Computed values

MoF6/TiN(100) adsorption system with a bare substrate, coverage 0.86 per nm², intact / vdW-DF2 / shortest adsorbate–surface F–Ti distance: 2.02 Å
Zr solute atom at the Σ9 (221) symmetric tilt grain boundary about the [1-10] axis in body-centred cubic Mo, substituting for Mo 3.8 Å from the boundary plane, one solute atom per 0.89 nm² / r2SCAN meta-GGA (remark: this method missed its lab check) / solute binding energy relative to a substitutional site in bulk Mo, negative if bound: -0.07 eV
reaction Ti(C6H6)2* → Ti(cyclo[CCHCHCHCHCH])(C6H6)* + H* on Al-terminated Al3Ti(110) / r²SCAN+rVV10//rev-vdW-DF2 (remark: the same calculation in rev-vdW-DF2 missed its lab check; may include the slab's own magnetism; the barrier may be too low, as DFT didn't follow the whole path) / forward activation barrier from the adsorbed reactant: 0.69 eV / transition-state level on the energy profile, with the gas-phase reactant as zero: -0.10 eV
rutile-phase TiO2 with 1 substitutional Hf on the Ti sublattice per 8-formula-unit supercell, (001) film at +2% biaxial strain, space group C2 / DFT-LDA (remark: not checked against measurements) / strain energy E_strain relative to the zero-stress cell: 28.0 meV per formula unit / average in-plane normal stress (positive in tension): 6.7 GPa
the reactant complex of the gas-phase protolysis NbF5 + HN(CH3)2 → Nb(N(CH3)2)F4 + HF, singlet / ωB97X-D3(BJ) / H–F distance (bond formed in the reaction): 2.51 Å / Mayer bond order for the hydrogen–fluorine bond established in the course of the reaction: 0.00
dissociative electron capture by gaseous Rh(CO)3(NO) to form the Rh(CO)3⁻ anion and neutral NO / ωB97M-V//ωB97X-D3(BJ) (remark: not checked against measurements) / thermodynamic threshold (T = 0 K): -1.02 eV
reaction in which H2O2 oxidizes the Si-Si bond of the silicon model cluster Si(OH)F2-SiH3 in water, 3 further explicit waters, etchant at 1 mol/L, multistep oxidation / DLPNO-CCSD(T)/CBS//B3LYP-D4 plus ωB97M-V/SMD solvation (remark: this method missed its lab check) / Gibbs energy of activation at 25 °C taken as the largest increase from the reactants or any preceding minimum: 78.7 kJ/mol / log10(k_Eyring/s⁻¹) per bond at 25 °C with 1 mol/L etchant: -1.0
hydroxylated α-Al2O3 (0001) facet with bridge-bonded OH at a surface concentration of 15.3/nm², C atom (bonded to 3 H and Al) of intact adsorbed AlMe, coverage 0.73 per nm² / PBEsol ΔSCF on r²SCAN+rVV10 geometries (remark: not checked against measurements; at best metastable, as a reacted form is lower; a bond of the surface opens) / core-level C 1s binding-energy shift (relative to C bonded to 3 H and Al in gaseous AlMe): -2.63 eV
a-InGaZnO4 (low density, 5.24 g/cc), In atom (bonded to 4 O; 3.15 Å from the defect) at an O vacancy (charge 0; the missing O was bonded to 2 In, 1 Ga and 1 Zn; nearest metals Ga at 1.6 Å, Zn at 1.7 Å, In at 2.5 Å, In at 3.2 Å and Ga at 3.8 Å) / HSE06 on r²SCAN geometries (remark: such values missed their lab check, which had only other elements; a learned potential made the glass) / nuclear quadrupole interaction constant C_Q(¹¹⁵In): -320 MHz
MgSiO3 glass, reaction Si-O + H2O → Si-OH + H-O of one molecule with one Si-O bond, at one 1.62 Å bond picked as typical, with the attacked Si bonded to 4 O, and the leaving O to 2 Si at an angle of 122° to the bond / transition-state theory on r²SCAN+rVV10 (remark: not checked against measurements; a learned potential made the glass; other bonds change too; may be several orders of magnitude too high; the search is unsure in glasses with a metal; the highest of 2 saddles; rough, as the saddle's unstable mode wasn't resolved; the attacked bond doesn't fully break; no tunnelling or back reaction) / reaction rate per bond at 25 °C in equilibrium with a gas reservoir at 1 bar (log10 of the value in s⁻¹): -15.0
SiBCN (amorphous, 8 at% H, model formula Si28B24N54C8H10), one N2 molecule, at one cell's lowest site, centred 3.06 Å from the nearest atom of the undisturbed glass, closest contact N to H 2.64 Å / PBE0-D3(BJ) on r²SCAN+rVV10 geometries (remark: not checked against measurements; the glass is a bond-switching model; for the intact gas, which may also react with the glass) / dissolution energy (referenced to the free gas, negative if favorable): -0.37 eV
amorphous phase of In-Ga-Zn-O with 4:2:3 cation stoichiometry, O atom (bonded to 1 In, 1 Ga and 2 Zn; 3.78 Å from the defect) at an O vacancy holding two H (charge +2; as one H on metal and a hydroxyl; the missing O was bonded to 3 In and 1 Zn; nearest metals In at 2.0 Å, Zn at 2.1 Å, In at 2.3 Å, In at 2.7 Å and Ga at 3.1 Å) / r2SCAN meta-GGA (remark: not checked against measurements; a learned potential made the glass; without the cell's charged background, about 0.2 eV higher per unit of positive charge; with the core hole its sign may differ) / O 1s BE shift (initial state only) vs. mean O BE of the defect-free film: 0.35 eV / O 1s binding energy shift without final-state effects, relative to the same atom in the absence of the defect: -0.54 eV
reaction Ti(CH3CH(CH3)O)4* → Ti(CH3CH(CH3)O)3(CH3C(CH3)O)* + H* on Si-terminated C49-TiSi2(021) (axes a < c < b) / harmonic transition-state theory on rev-vdW-DF2 (remark: this method missed its lab check on barriers) / log10 of the forward rate constant in s⁻¹ at 200 °C: 1.4 / log10 of the forward rate constant in s⁻¹ at 300 °C: 3.4 / log10 of the forward rate constant in s⁻¹ at 400 °C: 4.8 / log10 of the reverse rate constant in s⁻¹ at 300 °C, per site at unit coverages: -0.8 / common logarithm of the reaction probability per molecule striking the surface from the gas at 300 °C: -2.5
β-Si3N4(0001) with 6.0 NH2 and 6.0 NH per nm², reaction N-H* + N-Si(SiCl3)Cl2* → (N)2Si(SiCl3)Cl* + HCl (later ligand exchange; following N-H* + Si2Cl6 → N-Si(SiCl3)Cl2* + HCl; the grafted Si is bonded to one NH of the surface; SiCl3 = trichlorosilyl), 1.50 nm² cell / r²SCAN+rVV10 (remark: this method missed its lab check on barriers; may be largely strain; other bonds change too; the saddle may be that of another motion) / reverse reaction barrier relative to the adsorbed product state: 0.87 eV / overall kinetic barrier for reaction and desorption (largest cumulative climb between any state and a later one): 1.87 eV
CH3* → CH2* + H* on Si-terminated TiSi(210) (b < c < a) / r²SCAN+rVV10//rev-vdW-DF2 (remark: the same calculation in rev-vdW-DF2 missed its lab check) / forward activation barrier from the adsorbed reactant: 0.96 eV
NiF2(110), top Ni atom (originally bonded to 5 F) carrying 1 Cl (the surface has 1 F fewer), 1.20 nm² cell / r²SCAN+rVV10 (remark: a state may be metastable) / Bader charge on Ni: 1.40 e / displacement of the Ni atom away from the surface: 0.01 Å / minimum Ni-surface bond length: 1.95 Å / remaining surface coordination of the Ni atom, ligands excluded: 4